Task: estimate the HSE06 result for substitutional Mg on the Al site in a-Al2O3 (remark: this method missed its lab check; a learned potential made the glass; only 3 of 6 sites gave a value).
Answer: standard deviation over sites of the vertical level above valence band (charge 0 to -1) 0.40 eV